Simulation summary

| crystal | space group | case | theory | remark | result | measured |
|---|---|---|---|---|---|---|
| rhombohedral ordered Sn₀.₂Ge₀.₈Se₀.₈Te₀.₂(112̄0) | R3m, no. 160 | thickness t = 4.0 Å | HSE | - | conduction band minimum below the vacuum level 3.73 eV | - |
| trigonal ordered In₀.₅Al₀.₅B₂N₃ | P3m1, no. 156 | Zn_Al defect, 1-in-4 replacement | r²SCAN | - | cell parameter a 2.786 Å; c-axis lattice parameter 14.32 Å; average distance from the impurity site to the 4 nearest atoms 1.894 Å; atomic volume change ΔΩ/Ω0 -0.325 % | - |
| CsGaBr4 | Pnma | (100) surface, 12.2 Å film | HSE | - | theoretical band gap 4.87 eV | - |
| Ba2AgZn3In4 | C222 | Cd substituting for In (site 2 of 3), 1 in 12 | GGA-PBEsol | - | cell parameter a 6.647 Å; lattice constant b 6.669 Å; c-axis lattice parameter 11.24 Å; average distance from the impurity site to the 4 nearest atoms 2.789 Å; atomic volume change ΔΩ/Ω0 -0.315 % | - |
| FrKI2 | R-3m | - | r²SCAN | - | theoretical band gap 4.17 eV | - |
| Na2LiPSe4 | I-4 | (100) surface, 10.7 Å film | HSE | - | theoretical minimum vertical band gap 2.608 eV | - |
| monoclinic BeSnPAs | Cc, no. 9 | Al_Be defect, 1-in-8 replacement | HSE | - | theoretical widest band gap in the vicinity of the Fermi level 1.314 eV; theoretical E_LUMO − E_HOMO 0.000 eV | - |
| Mg2Zn2Te3Se | Pm | - | GGA-PBEsol | - | electron effective mass m* 0.14 m₀ | - |
| trigonal intermetallic Mg₆IrPd₂ | P3̄m1, no. 164 | - | HSE | - | theoretical band gap 0.00 eV | - |
| monoclinic SrLiAgAlSe₄ | C2, no. 5 | - | TASK | - | average DOS within approximately ±0.4 eV of the Fermi level 0.321 states/eV per atom | - |
| orthorhombic rubidium tin trichloride (RbSnCl₃) | Amm2, no. 38 | (010) surface plane, thickness t = 7.6 Å | HSE | doubtful: it includes the strain energy of another functional's geometry | specific surface energy -0.04 J/m2 | - |
| tetragonal intermetallic LaRuIn₅ | P4/mmm, no. 123 | V_La× defect, vs. pure elements, 28 atoms/cell | r²SCAN+SOC | - | E_form 3.49 eV | - |
| triclinic Cs₂H₂Hg₃OI₈ | P1, no. 1 | Zn_Hg defect (4-fold site), 1-in-6 replacement | TPSSh | - | theoretical widest band gap in the vicinity of the Fermi level 2.608 eV; theoretical E_LUMO − E_HOMO 2.608 eV | - |
| monoclinic ordered In₀.₅Ga₀.₅B₂As₃ | Cm, no. 8 | - | r²SCAN | - | mean interatomic distance between gallium and its 4 nearest neighbouring atoms 2.432 Å; mean interatomic distance between indium and its 4 nearest neighbouring atoms 2.539 Å | - |
| 1T-platinum ditelluride | - | Ge_Pt defect, 1-in-9 replacement | r²SCAN+SOC | - | average DOS within approximately ±0.4 eV of the Fermi level 0.341 states/eV per atom | - |
| orthorhombic indium bismuth telluride (In₂BiTe) | Cmcm, no. 63 | (001) surface plane, thickness t = 15.3 Å | WC | - | average DOS within approximately ±0.2 eV of the Fermi level 0.292 states/eV per atom | - |
| orthorhombic tantalum titanium carbide (Ta₅Ti₃C₈) | C222, no. 21 | - | r²SCAN | - | average DOS within approximately ±0.4 eV of the Fermi level 0.288 states/eV per atom | - |
| hexagonal Ti₃Ni₃GeSi₂(101̄0) | P6̄2m, no. 189 | thickness t = 21.0 Å | HSE | - | theoretical band gap 0.00 eV | - |
| orthorhombic ordered Sc₀.₂In₀.₆Al₀.₂N(100) | Imm2, no. 44 | thickness t = 5.1 Å | DFT-LDA | doubtful: it includes the strain energy of another functional's geometry | specific surface energy 1.82 J/m2 | - |
| Sc2IrCo | P4/mmm | - | PBEsol+DMFT | - | largest screened d-shell local moment in the paramagnetic phase 0.341 Bohr magnetons; maximum instantaneous local moment of a d shell 1.461 Bohr magnetons | - |
| CaMgCu2P2 | P-3m1 | (11-20) surface, 7.9 Å film | r²SCAN | - | conduction band minimum below the vacuum level 3.08 eV | - |
| Li3Al2GaO6 | C2/m | - | GGA-PBEsol | - | mean atomic volume 8.3 A^3/atom | - |
| monoclinic iron titanium silicide (FeTi₂Si₂) | C2/m, no. 12 | (010) surface plane, thickness t = 7.5 Å | r²SCAN | - | workfunction 4.40 eV | - |
| trigonal cesium rubidium mercury fluoride (CsRbHgF₆) | P3m1, no. 156 | Csᵢ× defect, supercell of 27 atoms | r²SCAN | - | largest atomic shift in the host crystal 0.714 Å | - |
| tetragonal hafnium titanium silicide (HfTi₂Si₂) | P4/mbm, no. 127 | (101) surface plane, thickness t = 10.5 Å | HISS | - | average DOS within approximately ±0.2 eV of the Fermi level 0.492 states/eV per atom | - |
| orthorhombic copper indium sulfide (CuInS₂) | Pnma, no. 62 | (110) surface plane, thickness t = 9.2 Å | BLYP | - | E_vac − E_VBM 5.28 eV | CuInS2 (I-42d): ionisation energy 5.05 eV |
| orthorhombic calcium orthostannate (Ca₂SnO₄) | Pbam, no. 55 | Bi_Ca defect, 1-in-8 replacement | r²SCAN | - | theoretical widest band gap in the vicinity of the Fermi level 2.908 eV; theoretical E_LUMO − E_HOMO 0.000 eV | undoped Ca2SnO4 (Pbam): band gap 5.05 eV |
| monoclinic intermetallic Sc₈Ru₂Al | Cm, no. 8 | Y_Sc defect (5-fold site), 1-in-24 replacement | HISS | - | average DOS within approximately ±0.4 eV of the Fermi level 0.497 states/eV per atom | - |
| orthorhombic hafnium oxide (Hf₄O) | Fdd2, no. 43 | - | r²SCAN | - | mean atomic volume 18.3 A^3/atom | - |
| rhombohedral intermetallic TiCo₃(0001) | R3̄m, no. 166 | thickness t = 12.3 Å | PET-OMat-S (machine-learned potential) | - | specific surface energy 2.17 J/m2 | - |
| trigonal scandium silver selenide (ScAgSe₂) | P3̄m1, no. 164 | - | GGA-PBEsol | - | C44 19.20 GPa; νH 0.350; vL (polycrystal) 4.203 km s⁻¹; polycrystalline shear wave velocity 2.019 km s⁻¹; elastic Debye temperature θD 245.8 K | - |
| monoclinic Rb₂KYF₆ | - | Kᵢ× defect, supercell of 40 atoms | r²SCAN | - | theoretical widest band gap in the vicinity of the Fermi level 6.911 eV; theoretical E_LUMO − E_HOMO 0.000 eV | - |